Within HSE06, mercury on the silicon site in zinc blende SiGe (an ordered alloy, charge -1, spin 1/2, about Cs symmetry, nucleus: Ge with 3 Si at 2.37 to 2.38 Å and 1 Hg at 2.63 Å, with the most spin) (remark: sensitive to the k-mesh) is found to have a Voronoi spin population of the atom of 0.294 electrons, a site-projected net spin of s character (PAW sphere) of 0.016 electrons, a l = 1 component of the spin population in the atom's PAW sphere of 0.159 electrons and a N<sub>d</sub>↑ − N<sub>d</sub>↓ in the atom's PAW sphere of 0.001 electrons.

a Sb adatom on bare ZrN(100) was studied in transition-state theory on rev-vdW-DF2 with r2SCAN+rVV10's prefactor (remark: the same calculation in r2SCAN+rVV10 missed its lab check on barriers; the program warned about an electronic state), where its surface-diffusion hop rate per path, lowest-barrier direction, 25 °C equals 0.00030 s⁻¹, its surface-diffusion hop rate per path, lowest-barrier direction, 100 °C equals 0.51 s⁻¹, its surface-diffusion hop rate per path, lowest-barrier direction, 250 °C equals 2500 s⁻¹ and its surface-diffusion hop rate per path, lowest-barrier direction, 400 °C equals 270000 s⁻¹.

Sn on W's site at the ⟨100⟩ edge dislocation in W in Im-3m (Burgers vector ⟨100⟩, line along ⟨011⟩, glide plane (011), one defect per 8.9 Å of line) was studied in PBEsol (remark: the same calculation in r2SCAN missed its lab check), where its defect–dislocation binding energy, positive for attraction equals 1.80 eV.

Within LDA, Pca2₁ HfO<sub>2</sub>:N (3.12% anion-site substitution, 1.56% of O sites vacant for charge compensation) ((111) film at +2% biaxial strain, Hf32O61N2 cell, uniform polarization reversal with oxygen crossing the cation planes, through Pbcm) (remark: not checked against measurements) is found to have a transition-state energy for polarization switching, relative to the initial polar state of 183.8 meV per formula unit, an energy difference between the reversed and initial states at fixed dopant positions of 15.7 meV per formula unit and a spontaneous polarization P<sub>s</sub> (half the switched charge along c) of 69.7 μC cm⁻².

Cl diffusion along the Σ3 (111)[1-10] symmetric tilt grain boundary in fcc Ir was studied in RPBE (remark: the same calculation in r2SCAN missed its lab check), where its ΔE<sub>sub</sub> of Cl relative to the most stable Cl state there equals 0.49 eV and its substitutional chlorine–iridium vacancy pair energy relative to the most stable chlorine state there equals 0.00 eV.

a 6-layer stack of WSe2 in AbA CaC BcB CaC AbA BcB stacking (sites lettered from the bottom, anions in capitals) was studied in optB86b-vdW (remark: not checked against measurements; sensitive to the choice of valence shells), where its layer-layer binding energy per vdW interface equals 24.85 meV/Å^2.

The etch step (*N)2SiF2 + HF(g) + NH3(g) → (*N)SiF3 + *NH + NH3(g) (HF breaking the Si-N back bond, with NH3 as the proton's relay; once the site has reacted with 1 HF) on a-Si<sub>3</sub>N<sub>4</sub> (NH<sub>2</sub> areal density = 4.3 nm⁻², NH areal density = 4.3 nm⁻²) (at the Si that starts bonded to F at 1.59, F at 1.61, N at 1.73 and N at 1.75 Å, whose 1.75 Å bond breaks, 1.16 nm² cell) was studied in transition-state theory on RPBE//r2SCAN+rVV10 (remark: r2SCAN+rVV10 missed its lab check on barriers; a lower path may exist; a proton is already shared or passed in the adsorbed state; its edge-sharing tetrahedra may be unusually reactive; one patch of a glass that a learned potential made; one site of one small amorphous model; the surface is metastable, as it has a lower form), where its log10(k/s⁻¹) for barrier crossing from the adsorbed state at 25 °C equals -15.8, its log10(k/s⁻¹) for barrier crossing from the adsorbed state at 250 °C equals -3.9 and its log10(k/s⁻¹) for barrier crossing from the adsorbed state at 600 °C equals 2.4.

The etch step F2(g) → F (on a further Ge) + F (on the site's neighbour Ge and the site's own Ge), with the surface's Ge-Ge (the named bond) parted (the first reaction of F2 near the Ge-Ge back bond of (*Ge)2GeF2; once the site has reacted with 1 HF) on Ge(111), with one H on each top Ge atom (1.25 nm² cell) was studied in HSE06-D3(BJ)//r2SCAN+rVV10 (remark: its k-points omit Γ, so the gap may be too wide), where its calculated gap between the highest occupied and lowest unoccupied levels of the thin slab before reaction, including surface states equals 1.89 eV, its pre-reaction highest occupied energy level of the slab with respect to vacuum equals -5.38 eV, its E<sub>LUMO</sub> − E<sub>vac</sub> of the slab before reaction equals -3.49 eV and its calculated E<sub>gap</sub> (thin slab, incl. surface states, products adsorbed) equals 1.75 eV.

Within LAK on r2SCAN geometries, an O atom (bonded to 1 In and 3 Zn at 1.93 to 2.14 Å) in amorphous indium gallium zinc oxide with an atomic ratio of In:Ga:Zn = 1:1:2 (defect-free, quenched sample 7) (remark: such values missed their lab check; a learned potential made the glass) is found to have a ¹⁷O quadrupolar coupling constant C_Q of 3.07 MHz.

Gold on the aluminum site in α-aluminum(III) oxide in R-3c, No. 167 (net spin 1 μB at charge -1 and 0 μB at charge -2) was studied in HISS (remark: this method missed its lab check), where its (−/2−) charge transition level above the VBM equals 4.78 eV and its (−/2−) charge transition level below the CBM equals 4.67 eV.

I loss from SiH<sub>2</sub>I<sub>2</sub>* to give SiH<sub>2</sub>I* and I* on the Si-terminated (10-12) facet of NbSi<sub>2</sub> already carrying 13.7 Si adatoms per nm² (1.53 nm² cell) was studied in RPBE//rev-vdW-DF2 (remark: not checked against measurements; the surface itself rearranges; the layer has a lower arrangement that the search missed), where its reaction energy with each species adsorbed separately equals -1.19 eV.

The complex formed by lanthanum on the zirconium site and chlorine on the oxygen site in monoclinic zirconium(IV) oxide in P2<sub>1</sub>/c, No. 14 (charge +1, spin 1/2, on the O site with 3 Zr at a mean 2.09 Å, about C1 symmetry, nucleus: Zr with 7 O at 2.06 to 2.26 Å, 2.26 Å from the atom with the most spin) was studied in HSE06 (remark: this charge is never the stable one; the isotropic part is numerically unsure by about 3 MHz; the isotropic part lacks core polarization), where its isotropic ⁹¹Zr HFCC equals 6.99 MHz.

Within r2SCAN+rVV10, wurtzite GaN alloyed with Zn and Sn at 12.5% and 12.5% of the cation sites, respectively (stress-free, one quasi-random Ga36Zn6Sn6N48 cell, lowest unconstrained path found for polarization reversal in 48 formula units) (remark: not checked against measurements) is found to have a transition-state energy for polarization switching, relative to the initial polar state of 107.9 meV per formula unit.

Within LDA, polar Pca2₁ HfO<sub>2</sub> with cation-site fractions of 3.12% Y and 3.12% V (stress-free, one quasi-random Hf30YVO64 cell) (remark: not checked against measurements) is found to have a Hill average of the bulk modulus, K<sub>H</sub> of 173 GPa and a shear modulus (Voigt–Reuss–Hill average) of 105 GPa.

Within TASK on r2SCAN geometries, heavily oxygen-doped silicon (Fd-3m, 3.12% of sites substituted, 1.5×10²¹ cm⁻³) (periodic array of neutral dopants, at the undoped r2SCAN lattice, site symmetry mm2, no spin-orbit coupling) (remark: not checked against measurements; the host is distorted throughout the cell) is found to have a VBM shift upon doping, with host-core alignment of -0.157 eV, an unfolded weight at the valence band edge E<sub>v</sub> of 70 %, an O-projected weight of the valence-band edge of 1.9 %, a change in CBM energy due to doping, with the host atom cores as reference of 0.030 eV, a conduction-band-edge spectral weight after doping of 89 % and a projection of the CBM state onto O of 1.5 %.

W substituting for Al at the (112)[1-10] symmetric tilt grain boundary in θ-CuAl2 (1.21 solute atoms per nm²) was studied in RPBE (remark: not checked against measurements; may include another fault beside the boundary; a lower structure may exist), where its most-stable-site segregation energy, bulk CuAl<sub>2</sub> same-site reference, negative when bound equals -0.61 eV.

an interstitial O atom near the interface of a HfO<sub>2</sub> layer on Si(001) (0.6 Å into the Si from interface 2, the lower (001) face of Si against HfO2, bonded to 2 Si at charge 0, bonded to 1 Hf + 1 Si at charge -2, Fermi level at the VBM of Si, against O2 molecules) was studied in HISS (remark: one site in one model; its rebonding leaves an atom further out short of a bond; its depth differs with its charge; not checked against measurements), where its formation energy, charge state -2 equals -0.69 eV.

Within ωB97M-V//ωB97X-D3(BJ), the gas-phase silylation CrO2Cl2 + Si2Cl6 → CrO2(SiCl3)Cl + SiCl4 is found to have an Eckart tunnelling correction κ for the highest-energy TS at 100 °C of 1, an Eckart tunnelling correction κ for the highest-energy TS at 200 °C of 1, an Eckart tunnelling correction κ for the highest-energy TS at 300 °C of 1 and an Eckart tunnelling correction κ for the highest-energy TS at 400 °C of 1.

an oxygen vacancy near the a-SiO<sub>2</sub>/β-Ga<sub>2</sub>O<sub>3</sub>(-201) interface (1.7 Å into the β-Ga2O3 from interface 1, total charge 0, reaction: the O vacancy + H2 → 2 H on its cations) was studied in HSE06 (remark: one path at one site in one model; not checked against measurements), where its activation barrier in the forward direction equals 0.87 eV, its E<sub>a</sub>,rev equals 2.05 eV and its energy of the final state relative to the initial state equals -1.18 eV.

Within PBE0-D3(BJ)//ωB97X-D3(BJ), gaseous Ir(CH3O)2F4 (remark: the doublet is spin-contaminated, so the true gap may be twice this; strong spin-orbit coupling is left out) is found to have a doublet–quartet energy difference E(doublet) − E(quartet) of 28.1 kJ mol⁻¹.

Within B3LYP-D4/C-PCM, the second transition state in the aqueous cleavage of the Zr-N bond of ZrF3-NH2 (a cluster model of the oxidised surface of a nitride of Zr) by HF2⁻ (3 further explicit waters, etchant at 1 mol/L, a path on which the metal first binds the new group; at this point: Zr-F forms) is found to have a distance between the central Zr and the leaving N of 2.371 Å, a modulus of the imaginary frequency ω<sub>i</sub> of 113 cm-1, a Zr-F distance (forming bond) of 2.951 Å and an angle between the forming bond and the leaving-group bond of 64 °.

a bilayer of WSiGeN4 (N-Ge-N-W-N-Si-N from the bottom) on WSiGeN4 (N-Si-N-W-N-Ge-N from the bottom) in AbBcBbA BaAcAaB stacking (sites lettered from the bottom, anions in capitals) was studied in optB86b-vdW (remark: not checked against measurements), where its calculated E<sub>gap</sub> equals 1.5 eV.

Be on Ga's site next to a vacancy of N in wurtzite GaN in P63mc (net spin 1 μB at charge +1 and 0 μB at charge 0) was studied in r2SCAN + one-dimensional multiphonon theory with HSE06 coupling (remark: one charge is never the lowest (negative U); other routes probably dominate; such values missed their lab check badly, and real capture can be far faster), where its σ<sub>n</sub> (direct multiphonon, 300 K, q = +1) equals 1.2e-16 cm² and its hole capture cross-section σ<sub>p</sub> at 300 K via direct multiphonon emission, defect charge q = 0 before capture equals 7e-18 cm².

An H atom (neighbours Zn at 1.68 Å (which has 3 O), Zn at 1.72 Å (3 O); nearest O at 2.60 and 2.82 Å) at an O vacancy holding one H (charge 0; as H on metal; the missing O was bonded to 1 Ga and 3 Zn; nearest metals Zn at 1.9 Å, Zn at 2.1 Å, Ga at 2.1 Å, Zn at 3.0 Å and Ga at 3.3 Å) in a-GaZnO (Ga:Zn = 1:1) was studied in LAK on r2SCAN geometries (remark: a learned potential made the glass; the structure isn't a minimum in HSE06; it may ionize in a larger cell; this form is never the stable one in HSE06), where its spin-up minus spin-down s-electron count in the atomic PAW sphere equals 0.003 electrons.